{"formula": "AlN(10-10), with one NH2 on each top Al and one H on each top N", "case": "band of the symmetric N-H stretch of NH2 bonded to Al and Hf (one mode per cell) at the reacting site after the step N-H* + HfCl4 → N-HfCl3* + HCl, 0.9 nm² cell", "xc": "r2SCAN+rVV10", "remark": "noisy force constants; the product may have lower forms", "Cartesian force constant between the bond's two atoms (along the bond) [eV/Å²]": 38.9}